{"compound": "tetragonal Be₃ZnPo₄", "space_group": "I4̄2m, No. 121", "method": "r2SCAN", "total (electronic + ionic) dielectric constant": 10.9}
{"compound": "tetragonal NbON", "space_group": "I4₁md, No. 109", "method": "r2SCAN", "total (electronic + ionic) dielectric constant": 63.4}
{"compound": "hexagonal Na₆ZnS₄ (sodium zinc sulfide)", "space_group": "P6₃mc, No. 186", "method": "r²SCAN+rVV10", "total (electronic + ionic) dielectric constant": 7.7}
{"compound": "tetragonal Li₇O₂BrCl₂", "space_group": "I4/mmm, No. 139", "method": "r2SCAN", "total (electronic + ionic) dielectric constant": 17.6}
{"compound": "Tm3ScTe6", "space_group": "C2/m", "method": "r2SCAN", "total (electronic + ionic) dielectric constant": 19.2}
{"compound": "NaMgP", "space_group": "P4/nmm", "method": "r2SCAN", "total (electronic + ionic) dielectric constant": 16.0}
{"compound": "K2OSeCl4", "space_group": "P4mm", "method": "r2SCAN", "total (electronic + ionic) dielectric constant": 9.7}
{"compound": "orthorhombic BeTiO₃ (beryllium titanium oxide)", "space_group": "Amm2, No. 38", "method": "r2SCAN", "total (electronic + ionic) dielectric constant": 11.2}
{"compound": "tetragonal CsVWO₆ (cesium vanadium tungsten oxide)", "space_group": "P4₁, No. 76", "method": "r2SCAN", "total (electronic + ionic) dielectric constant": 65.8}
{"compound": "cubic ordered PbBr₀.₅Cl₁.₅", "space_group": "Pn3̄m, No. 224", "method": "r²SCAN+rVV10", "total (electronic + ionic) dielectric constant": 40.8}
{"compound": "monoclinic RbTiF₅ (rubidium titanium fluoride)", "space_group": "C2/m, No. 12", "method": "r2SCAN", "total (electronic + ionic) dielectric constant": 17.3}
{"compound": "orthorhombic MgSiO₃", "space_group": "Pbca, No. 61", "method": "r2SCAN", "total (electronic + ionic) dielectric constant": 6.9, "measured": "static permittivity 8.23 (enstatite)"}
{"compound": "orthorhombic MgTiO(PO₄)F", "space_group": "P2₁2₁2₁, No. 19", "method": "PBEsol", "total (electronic + ionic) dielectric constant": 18.6}
{"compound": "ThNBr", "space_group": "P4/nmm", "method": "r2SCAN", "remark": "relaxed again to a c axis 8% longer than its try's", "total (electronic + ionic) dielectric constant": 20.1}
{"compound": "LiAsF6", "space_group": "R-3", "method": "r2SCAN", "total (electronic + ionic) dielectric constant": 5.1}
{"compound": "tetragonal BeP₂O₆", "space_group": "I4̄2m, No. 121", "method": "r²SCAN+rVV10", "total (electronic + ionic) dielectric constant": 3.6}
{"compound": "triclinic BeF₂ (beryllium fluoride)", "space_group": "P1, No. 1", "method": "r²SCAN+rVV10", "total (electronic + ionic) dielectric constant": 2.6}
{"compound": "cubic Na₆CdCl₈ (sodium cadmium chloride)", "space_group": "Fm3̄m, No. 225", "method": "r2SCAN", "total (electronic + ionic) dielectric constant": 5.4}
{"compound": "cubic Cs₂CaGeF₆", "space_group": "Fm3̄m, No. 225", "method": "HSE06", "total (electronic + ionic) dielectric constant": 20.8}
{"compound": "rhombohedral RbGeCl₃", "space_group": "R3c, No. 161", "method": "r²SCAN+rVV10", "total (electronic + ionic) dielectric constant": 8.9}
{"compound": "albite NaAlSi₃O₈", "method": "HSE06", "total (electronic + ionic) dielectric constant": 5.9, "measured": "static permittivity 5.5 (albite, ceramic, at microwave frequency)"}
{"compound": "NaMgF3", "space_group": "R3c", "method": "r2SCAN", "total (electronic + ionic) dielectric constant": 7.2}
{"compound": "KMgCl3", "space_group": "P4/mbm", "method": "r2SCAN", "total (electronic + ionic) dielectric constant": 10.2}
{"compound": "rhombohedral In₂(CN₂)₃", "space_group": "R3̄c, No. 167", "method": "r2SCAN", "total (electronic + ionic) dielectric constant": 8.9}
{"compound": "tetragonal BaPbCl₄ (barium lead chloride)", "space_group": "I4₁/amd, No. 141", "method": "r2SCAN", "total (electronic + ionic) dielectric constant": 30.6}
{"compound": "triclinic HgVO₃ (mercury vanadium oxide)", "space_group": "P1̄, No. 2", "method": "r²SCAN+D4", "total (electronic + ionic) dielectric constant": 15.2}
{"compound": "Na2MgF4", "space_group": "Pbam", "method": "r²SCAN+rVV10", "total (electronic + ionic) dielectric constant": 5.4}
{"compound": "triclinic Sc₁₆O₂₁ (scandium oxide)", "space_group": "P1̄, No. 2", "method": "r2SCAN", "total (electronic + ionic) dielectric constant": 19.1}
{"compound": "Rb2Te5", "space_group": "C2/m", "method": "r²SCAN+rVV10", "total (electronic + ionic) dielectric constant": 19.9}
{"compound": "rhombohedral RbIO₃", "space_group": "R3m, No. 160", "method": "HSE06", "total (electronic + ionic) dielectric constant": 7.9}
{"compound": "Cs2AgBiI6", "space_group": "I4/m", "method": "r²SCAN+rVV10", "total (electronic + ionic) dielectric constant": 14.6}
{"compound": "cubic GaP", "method": "r2SCAN", "total (electronic + ionic) dielectric constant": 11.4, "measured": "static permittivity 11.1 (cubic)"}